DFT results

compound & system & method & remark & shortest bond length C-F [Å] & longest bond length C-F [Å] & bond length C-Si (to the surface) [Å] & height above the adsorbate-free surface's top heavy atom [Å] \\
\hline
clean (010)-oriented NiSi surface (Pnma convention, b shorter than a and c) & C atom (bonded to 3 F, and to Si of the surface) of intact adsorbed CF3, coverage 0.89 per nm² & r2SCAN+rVV10 & the thin slab distorts; the surface is metastable, as it has a lower form; at best metastable, as a reacted form is lower & 1.35 & 1.36 & 1.96 & 1.9 \\